Simulation summary

Task: estimate the HSE06 result for defect complex V_O + 2 F near the heterointerface of an amorphous HfO2 film on amorphous In3GaZn2O8 (0.5 Å into the amorphous In3GaZn2O8 from interface 2) (remark: one site in one model; the defect moves or rebonds away from this site; a lower structure may be missing; not checked against measurements).
Answer: Eb (positive = bound) vs. 2 isolated interstitial F atoms 5.4 Å into a-In3GaZn2O8, EF at the VBM of a-In3GaZn2O8 -2.84 eV, binding energy (positive if bound) relative to 2 separate atoms of interstitial F 5.4 Å into the amorphous In3GaZn2O8, Fermi level at mid-gap of amorphous In3GaZn2O8 1.69 eV and binding energy, positive = bound, referenced to 2 separate F interstitial atoms 5.4 Å into the amorphous In3GaZn2O8, at EF = EC(a-In3GaZn2O8) 2.74 eV

Task: estimate the r²SCAN+rVV10 result for Hf0.5Zr0.5O2 with the monoclinic P21/c structure and dual cation substitution by Al (6.25%) and Ta (6.25%) (stress-free, one quasi-random Hf14Zr14Al2Ta2O64 cell).
Answer: effective coordination number (ECN) of Al 5.4, average bond length lav of Al 1.947 Å, effective coordination number (ECN) of Hf 6.7, average bond length lav of Hf 2.123 Å, effective coordination number (ECN) of Zr 6.6 and average bond length lav of Zr 2.129 Å

Task: estimate the LAK on r²SCAN geometries result for a Zn atom (bonded to 3 O; 3.40 Å from the defect) at an O vacancy holding one H (charge -1; as H on metal; the missing O was bonded to 3 In and 1 Zn; nearest metals Zn at 1.9 Å, In at 2.2 Å, In at 2.2 Å, In at 2.8 Å and Zn at 3.5 Å) in amorphous phase of In-Ga-Zn-O with 2:1:1 cation stoichiometry (remark: such values missed their lab check; a learned potential made the glass; it may ionize in a larger cell; metals trap two of the electrons, and in HSE06 such forms are almost never as stable as charge +1).
Answer: C_Q (e²qQ/h) of ⁶⁷Zn 57.3 MHz

Q: What does PBEsol + Kubo-Greenwood give for a random distribution of silicon vacancies in palladium monosilicide (PdSi) in Pnma (6.2 per 100 lattice sites, or 12% of the Si sites, atoms at rest, averaged over directions) (remark: not checked against measurements; a cell changed shape, which a film might not allow)?
A: The residual electrical resistivity is 94.6 μΩ cm and the ratio of residual resistivity ρ0 to defect content is 15 μΩ cm per % of sites.

Task: estimate the HSE06 result for Pb on Ge's site in zinc-blende GeSi in F-43m (ordered model, neutral).
Answer: onsite force constant Φii of the lead atom along any direction 11.7 eV/Å²

Task: estimate the PBE0-D3(BJ)/SMD//B3LYP-D4 result for the aqueous Al(OH)F(H2O)-OAl(OH)2(H2O) + HF reaction (Al–O cleavage, Al2O3 cluster model) (3 further explicit waters, etchant at 1 mol/L, a path on which the metal first binds the new group) (remark: this method missed its lab check; the change with temperature is unreliable; the metal has fewer neighbors than in many solids, so may react far more easily than its film; the metal may hold too few waters; ωB97M-V's barriers on metals are below measured ones; forms with a further bridge, which can be much lower, were left out).
Answer: log10 of the reaction rate per bond in 1/s from the Eyring equation at 80 °C with 1 M etchant 4.7

Q: What does B2GP-PLYP-D3(BJ)//ωB97X-D3(BJ) give for the gas-phase ion-pair formation e⁻ + SnH2(tBu) → SnH2⁻ + tBu⁺ + e⁻ (remark: not checked against measurements)?
A: The 0 K thermochemical limit for the reaction is 6.96 eV.

Task: estimate the CCSD(T)//ωB97X-D3(BJ) result for the gas-phase dissociative electron attachment e⁻ + InMe2(OMe) → InMe(OMe)⁻ + CH3 (remark: not checked against measurements).
Answer: 0 K thermochemical limit for the reaction 0.86 eV

Task: estimate the harmonic transition-state theory on RPBE//rev-vdW-DF2 result for the reaction Si3H8* + Br* → SiH3SiH2SiH2* + HBr* on Si-terminated ZrSi2(021) (axes c < a < b).
Answer: log10 kb (s⁻¹ per site, unit coverages) at 300 °C 3.4

Q: What does ωB97M-V//ωB97X-D3(BJ) give for gaseous SnCl3(acac) (name: (acetylacetonato)trichlorotin)?
A: The C 2p component of the MO emptied upon vertical ionization is 61 %, the O 2p component of the MO emptied upon vertical ionization is 31 % and the RMS radius of the orbital vacated by vertical ionization is 1.8 Å.

Q: What does ωB97M-V//ωB97X-D3(BJ) give for the gas-phase electron–MnO(OH)2 collision process yielding the Mn(OH)2⁺ fragment ion, a neutral O atom and 2 free electrons (remark: not checked against measurements; unsure, as CCSD(T) disagrees)?
A: The 0 K thermochemical limit for the reaction is 12.13 eV.

Q: What does ωB97M-V//ωB97X-D3(BJ) give for the gas-phase dissociation BH(AsH3)⁻ (rearranged) → B(AsH3)⁻ (as loosely held pieces) + H (remark: not checked against measurements)?
A: The dissociation energy at 0 K is 6.54 eV.